Simulation summary

DFT-r2SCAN run on tetragonal GaInCuAgSe4 [I-4, No. 82], Pb atom occupying a Cu lattice site (Pb_Cu), 1 in 4 finished: energy of substitution = 1.26 eV